{"compound": "RuTeSe", "space_group": "P213, #198", "method": "HSE06", "theoretical energy gap [eV]": 1.16}
{"compound": "Ti4NiAg2", "space_group": "I4/mmm, #139", "method": "r²SCAN", "remark": "the magnetic order is undecided", "largest local moment [Bohr magnetons]": 0.34, "net magnetization [T]": 0.00, "absolute spin polarisation at the Fermi level [%]": 0.00, "energy gain of the FM state over the most stable alternative spin configuration [meV per magnetic atom]": -0.9}